Computed values

zincblende gallium monophosphide, point defect Ni_Ga, lowest-energy configuration for each charge state by HSE06 hybrid DFT (remark: the spin is unsure; not checked against measurements) → diagonal component of the isotropic elastic dipole tensor, P_11 = P_22 = P_33 (charge state 0, positive for lattice expansion) -3.2 eV
α-cristobalite SiO₂(101) with a surface OCH₃ density of 4.9 nm⁻², surface O atom (bonded to H and Si; donating an H bond to Br; 1.3 Å below the adsorbate-free surface's top heavy atom) beside reacted HBr (split into CH3Br (with CH3 from the slab, with no bond to the surface) and H (on O)), surface coverage 0.61 nm⁻² by r²SCAN ΔSCF on r²SCAN+rVV10 geometries (remark: its lab check passed, but had no case like this; other products may be lower) → O 1s BE (vs. E_vac of the adsorbate-free surface, one-point calibration to experiment) 537.15 eV, O 1s BE shift from the substrate signal 0.30 eV, ΔBE_initial(O 1s) vs. substrate peak -0.05 eV, final-state component of the O 1s CLS (referenced to the substrate line) 0.35 eV
rhombohedral YOF (R-3m), As on O's site by HSE06 hybrid DFT (remark: a charge may not be stable; not checked against measurements) → no-phonon line energy for hole trapping by the defect in charge state -1 3.38 eV, Franck–Condon relaxation energy on hole trapping by the -1 charge state 0.98 eV, average phonon energy for hole capture in charge state -1 51 meV, lower limit of the Huang-Rhys parameter for hole capture at q = -1 19.2, classical barrier for nonradiative hole capture in charge state -1 1.47 eV, free-to-bound emission peak (radiative hole capture, initial q = -1) 2.40 eV
zircon (ZrSiO₄), point defect Vac_Zr, μ_tot(q = +1) = 1 μB, μ_tot(q = 0) = 0 μB by HISS (remark: such values missed their lab check) → lattice relaxation energy in charge state +1, starting from the relaxed structure of charge state 0 1.63 eV, Huang–Rhys factor in charge state +1, starting from the geometry of charge state 0 32, effective vibrational quantum ħΩ at charge +1 along the generalized coordinate Q between charge states +1 and 0 45 meV, lattice relaxation energy in charge state 0, starting from the relaxed structure of charge state +1 1.68 eV, Huang–Rhys factor in charge state 0, starting from the geometry of charge state +1 29, effective vibrational quantum ħΩ at charge 0 along the generalized coordinate Q between charge states +1 and 0 54 meV
reaction Co(EtCp)2* → Co(EtCp)* + (EtCp)* on Si-terminated CoSi2(111) precovered with 4.7 I per nm², surface cell area 1.49 nm² by rev-vdW-DF2 (remark: this method missed its lab check on clean surfaces' barriers; includes a transfer of charge that depends on the cell, and is probably overstated; DFT didn't follow the whole path) → barrier height from the adsorbed reactant to the transition state 2.44 eV
single bismuth adatom at a close-packed step of Pt(100) by RPBE → energy change for attachment to the step from the lower terrace, relative to the terrace site 0.093 eV
reaction Ir(C2H4)2(Cp)* → Ir(C2H4)2* + (Cp)* on Ir(111) precovered with 1.9 (Cp) per nm², surface cell area 1.61 nm² by harmonic transition-state theory on optB88-vdW//rev-vdW-DF2 (remark: the same calculation in rev-vdW-DF2 missed its lab check on clean surfaces' barriers; the layer has a lower arrangement that the search missed; the path may rise further; any barrier to entering the layer is left out; only an estimate, as no saddle converged; may be too fast, as any rise to the separated fragments isn't counted) → log10 of the reactive sticking coefficient at 300 °C, neglecting site blocking by the layer -2.7
MgZnO₂ (space group 26, Pmc2₁) with an H concentration of 6.6×10²⁰ cm⁻³ on O sites (1.56% of them), ordered alloy, periodic array of neutral dopants, site beside 2 Mg and 2 Zn, at the undoped r2SCAN lattice, site symmetry m, no spin-orbit coupling by r2SCAN meta-GGA (remark: not checked against measurements; another form is close in energy, and other methods may prefer it) → E_F − E_C (undoped host with the same number of electrons in jellium) 0.754 eV
a-InZnO (In:Zn = 1:5), O atom (bonded to 1 In and 3 Zn; 3.88 Å from the defect) (the higher in coupling of 2 such) at interstitial H (charge +1; as a hydroxyl; nearest metals Zn at 2.3 Å, Zn at 2.4 Å, Zn at 2.8 Å, Zn at 2.8 Å and Zn at 2.8 Å) by LAK on r²SCAN geometries (remark: such values missed their lab check; a learned potential made the glass; the sign means little, as η is near 1) → ¹⁷O NMR quadrupolar coupling parameter C_Q -1.12 MHz
bare hexagonal La2O3(0001), band of the antisymmetric La-O stretch of O bonded to three La and Mo (mixed with the La-O stretch of O bonded to La and Mo; 2 modes per cell) at the reacting site after the step MoO2Cl2 → MoO2Cl* + Cl*, 1.2 nm² cell by rev-vdW-DF2 (remark: not checked against measurements; the product may have lower forms; less sure, as it couples to atoms that were held) → IR intensity per cell with the field normal to the surface 0.0 km/mol
the reaction SiF2I2* → SiF2I* + I* on Mo/Si-terminated tetragonal MoSi2(110) by RPBE//rev-vdW-DF2 (remark: the top lies below the separated reactants or products) → barrier height from the adsorbed reactant to the transition state -0.04 eV, E_TS relative to the gas-phase reactant -0.79 eV
a shorted capacitor of wurtzite Zn0.67Mg0.33O (0001) between Re(0001) electrodes, 8 cation planes thick, ordered alloy with zigzag chains of the rarer cation, hcp Re strained to fit the film, single domain by r²SCAN+rVV10 (remark: not checked against measurements; an interface reacted; a band edge is near the Fermi level in r2SCAN+rVV10, so carriers may spill into the film) → internal electric field along the film normal (positive along the polarization) 4.9 MV/cm
hydroxylated α-Al₂O₃(0001) with a bridging OH density of 15.3 nm⁻², band of the O-H stretch of hydrogen-bonded OH bonded to two Al and Ti (the higher in wavenumber of 2 such; one mode per cell) at the reacting site after the step O-SiMe3* + TiCl4 → O-TiCl3* + SiMe3Cl (earlier: SiMe3(NMe2) binds at O-H and loses NMe2 as HNMe2), cell area 1.4 nm² by rev-vdW-DF2 (remark: such values missed their lab check in r2SCAN+rVV10; the product may have lower forms) → harmonic normal-mode frequency 3329 cm⁻¹
monoclinic HfO2 (P21/c), Sn on Hf's site next to interstitial N, charge +2, spin 1/2, about C1 symmetry, nucleus: Hf with 7 O at 2.06 to 2.27 Å and 1 N at 2.38 Å, 2.38 Å from the atom with the most spin by r²SCAN on HSE06 geometries → Voronoi spin population of the atom -0.008 electrons
elementary step Al(N(CH₃)₂)2* + NiCl₂* → Al(N(CH₃)₂)2Cl* + NiCl* over Ni₂Al₃(101̄1) with Al termination by rev-vdW-DF2 → TS Ni···Cl distance (bond cleavage) 2.38 Å, d_TS(Al-Cl), forming bond 2.77 Å, transition-state imaginary-mode wavenumber with immobile slab atoms, sign dropped 69 cm⁻¹, total net Bader charge of the adsorbed species in the TS geometry -3.51 e, ZPE difference between transition state and initial state 0.00 eV
reaction [Ta(C₂O₄)(OH)₄]⁻ + C₂H₂O₄ ⇌ [Ta(C₂O₄)₂(OH)₂(H₂O)]⁻ + H₂O in aqueous solution, ligand, in any protonation state: oxalate by ωB97M-V/SMD//B3LYP-D4 with no outer waters (remark: not checked against measurements, and ωB97M-V/SMD's mean absolute error on binding constants is 9.3 log units) → decimal logarithm of the equilibrium constant K at 25 °C 6.1, standard Gibbs free energy of reaction at 25 °C -35.0 kJ mol⁻¹
a bilayer of HfSSe (Se-Hf-S from the bottom) on HfSe2 midway between AbC AbC and AbC BcA stacking, sites lettered from the bottom, anions in capitals, strained to a common lattice by DFT-LDA (remark: not checked against measurements; rough, as the gap is nearly or fully closed) → stacking energy relative to AbC AbC 39.14 meV per unit cell, interlayer separation measured between the facing planes of atoms 3.063 Å, electrostatic potential step Δφ across the slab (vacuum above minus below) 62.0 mV
amorphous In-Zn oxide (In:Zn = 1:1), O atom (bonded to 1 In and 3 Zn; 3.04 Å from the defect) at an O vacancy holding one H (charge -1; as H on metal; the missing O was bonded to 1 In and 3 Zn; nearest metals Zn at 2.2 Å, Zn at 2.2 Å, Zn at 2.2 Å, In at 2.3 Å and Zn at 2.7 Å) by HSE06 on r²SCAN geometries (remark: such values missed their lab check; a learned potential made the glass; it may ionize in a larger cell; metals trap two of the electrons, and in HSE06 such forms are almost never as stable as charge +1) → ¹⁷O NMR quadrupolar coupling parameter C_Q -2.02 MHz
the reaction AlH(CH3)2* → Al(CH3)2* + H* on Al-terminated Al3Ti(110) precovered with 6.4 I per nm², 1.4 nm² cell by harmonic transition-state theory on rev-vdW-DF2 (remark: this method missed its lab check on clean surfaces' barriers; the layer has a lower arrangement that the search missed; the barrier may be far too high, as the path may not begin at the reactant's lowest pose; counts from the reactant's rearranged layer; the top may be too high, as its layer is in a higher form than the reactant's; any barrier to entering the layer is left out) → log10 of the reactive sticking coefficient at 300 °C, neglecting site blocking by the layer -0.6
bilayer of GaSe-type In2SeTe (Te-In-In-Se from the bottom) on GaSe-type In2SeTe (Se-In-In-Te from the bottom) sliding from AbbA BaaB to AbbA CbbC stacking, stacking notation starts at the bottom, capitals mark anions by DFT-LDA (remark: not checked against measurements; the LDA lacks long-range dispersion) → interlayer binding energy (in AbbA BaaB stacking) 11.13 meV/Å²
SnS-type SnSiSeTe monolayer in which Si and Te sit on the upper side and Sn and Se on the lower side, in a form that is relaxed from a start with the two planes slid opposite ways, and the metals close together between the chalcogens, on the polar form's lattice by r2SCAN meta-GGA (remark: not checked against measurements; the gap closes away from the polar form, so it's sensitive to the k-mesh) → E_tot w.r.t. the polar form -277.59 meV per 4-atom cell
breaking in water of the molybdenum–oxygen bond of MoO₂(OH)-OMoO₂OH, a cluster mimicking MoO₃, by NH₂OH binding through its own oxygen, explicit solvation by 3 further H2O, 1 mol dm⁻³ etchant, mechanism in which the metal first coordinates the new ligand by ωB97M-V/SMD//B3LYP-D4 (remark: this method missed its lab check; the metal has fewer neighbors than in many solids, so may react far more easily than its film; the metal may hold too few waters; ωB97M-V's barriers on metals are below measured ones; forms with a further bridge, which can be much lower, were left out) → gas-phase electronic contribution to ΔG‡ at 25 °C -38.9 kJ mol⁻¹, continuum solvation contribution to ΔG‡ at 25 °C 83.2 kJ mol⁻¹, zero-point energy contribution to the Gibbs free energy of activation at 25 °C -8.1 kJ mol⁻¹, thermal contribution to the activation enthalpy (excluding zero-point energy) at 25 °C -0.4 kJ mol⁻¹, contribution of the entropy of activation to ΔG‡ at 25 °C (−TΔS‡) -0.5 kJ mol⁻¹
otherwise clean Ge(001)-2×1 under +1.5% in-plane strain, reaction SiH2Cl* → SiH2* + Cl* (decomposition of an adsorbed fragment; the group's Cl moves to a surface Ge atom that is three or more bonds from its site, and its Si atom bonds to a surface Ge atom that is two bonds from its site) at the two atoms of one dimer (Ge-SiH2Cl and Ge-Cl), 2.64 nm² surface cell by HSE06-D3(BJ)//r²SCAN+rVV10 (remark: not checked against measurements; a state with two lone dangling bonds may have a lower, spin-polarized form) → reaction energy ΔE 0.46 eV
bixbyite diindium trioxide, point defect Co_In, charge -1, spin 3/2, on the In site with 6 O at a mean 2.19 Å, about C2 symmetry, nucleus: In with 6 O at 2.15 to 2.21 Å, 3.33 Å from the atom with the most spin, mean of 2 alike by HSE06 hybrid DFT (remark: the isotropic part lacks core polarization) → A_iso(¹¹⁵In) -6.91 MHz, b(¹¹⁵In) (A∥ = a + 2b) 0.33 MHz
amorphous In-Ga-Zn-O (In:Ga:Zn = 1:3:2), In atom (with a share of the trapped electrons; neighbours O at 2.13, 2.16, 2.20 and 2.43 Å; nearest metal Zn at 2.80 Å; 2.62 Å from the defect) at interstitial H (charge -1; as a hydroxyl; nearest metals Zn at 2.3 Å, Zn at 2.4 Å, Ga at 2.6 Å, In at 2.6 Å and In at 3.0 Å) by r2SCAN meta-GGA (remark: not checked against measurements; a learned potential made the glass; metals trap two of the electrons, and in HSE06 such forms are almost never as stable as charge +1; without the cell's charged background, about 0.2 eV higher per unit of positive charge; with the core hole its sign may differ) → initial-state contribution to the In 1s binding energy shift from the average over In atoms in the defect-free film 0.13 eV, In 1s binding energy shift in the initial-state approximation, relative to the same atom without the defect 0.39 eV
antipolar o-Hf₀.₅Zr₀.₅O₂ (Pbca) with Ce substituted at 12.5% of the cation sites, polar-phase (001) in-plane lattice, ε_∥ = +2%, this phase in its lowest-energy epitaxial orientation, single quasirandom Hf₁₄Zr₁₄Ce₄O₆₄ supercell by r2SCAN meta-GGA (remark: not checked against measurements) → shortest pseudocubic lattice parameter 5.004 Å, intermediate-length cell edge in the pseudocubic setting 5.207 Å, longest pseudocubic lattice constant 5.411 Å
a-InZnO (In:Zn = 1:3), In atom (bonded to 5 O; 2.96 Å from the defect) at interstitial H (charge +1; as a hydroxyl; nearest metals Zn at 2.4 Å, Zn at 2.4 Å, Zn at 2.5 Å, Zn at 2.5 Å and In at 3.0 Å) by r2SCAN meta-GGA (remark: not checked against measurements; a learned potential made the glass; includes a lasting rearrangement of the glass; without the cell's charged background, about 0.2 eV higher per unit of positive charge; with the core hole its sign may differ) → initial-state contribution to the In 1s binding energy shift from the average over In atoms in the defect-free film -0.03 eV, In 1s binding energy shift in the initial-state approximation, relative to the same atom without the defect 0.18 eV
extra Ag atom in hydrogenated amorphous silicon carbide (SiC:H) with 42% H, q = +1, E_F = E_g/2 above the VBM, average of the lowest-energy sites of all cells by HSE06 on r²SCAN geometries (remark: not checked against measurements; the glass is a bond-switching model) → insertion energy relative to an isolated Ag atom 0.00 eV
bare β-Si3N4(0001), surface Si atom (bonded to 3 N, and to F of the adsorbate; 0.2 Å below the adsorbate-free surface's top heavy atom; one of 2 alike) beside reacted F2 (split into 2 × F (on Si)), coverage 0.67 per nm² by r²SCAN ΔSCF on r²SCAN+rVV10 geometries (remark: its lab check passed, but had no case like this; the surface is metastable, as it has a lower form; other products may be lower) → Si 2p3/2 BE (vs. E_vac of the adsorbate-free surface, one-point calibration to experiment) 106.89 eV, Si 2p3/2 BE shift from the substrate signal 0.09 eV, ΔBE_initial(Si 2p3/2) vs. substrate peak 0.27 eV, final-state component of the Si 2p3/2 CLS (referenced to the substrate line) -0.18 eV
a-GaZnO (Ga:Zn = 5:1), Zn atom (bonded to 3 O; to 4 O without the defect; 2.59 Å from the defect) at an O vacancy (charge 0; the missing O was bonded to 2 Ga and 1 Zn; nearest metals Ga at 1.6 Å, Ga at 1.7 Å, Zn at 2.6 Å, Ga at 3.0 Å and Ga at 3.3 Å) by LAK on r²SCAN geometries (remark: such values missed their lab check; a learned potential made the glass) → ⁶⁷Zn quadrupole coupling constant (C_Q) 43.1 MHz
amorphous In-Ga-Zn-O (In:Ga:Zn = 5:1:3), O atom (bonded to 2 In and 2 Ga; to 1 In and 2 Ga without the defect; 3.65 Å from the defect) at an O vacancy holding two H (charge +2; as one H on metal and a hydroxyl; the missing O was bonded to 2 In and 2 Zn; nearest metals In at 1.9 Å, Zn at 2.1 Å, Zn at 2.2 Å, In at 2.6 Å and Zn at 3.7 Å) by r2SCAN meta-GGA (remark: such values missed their lab check; a learned potential made the glass) → ¹⁷O NMR quadrupolar coupling parameter C_Q 4.34 MHz, asymmetry parameter of the nuclear quadrupole interaction 0.73
perovskite-type SrZrO₃ co-doped on the Sr sublattice with 1 Bi and 1 Li per 8 formula units, lowest in energy of the configurations tested, no applied stress, space group Pm, referred to pseudocubic axes a ≤ b ≤ c by DFT-LDA (remark: the same calculation in PBEsol on the r2SCAN+rVV10 structure missed its lab check) → electronic dielectric constant along a 4.84, optical dielectric constant along the b axis 4.80, high-frequency dielectric constant along c 4.89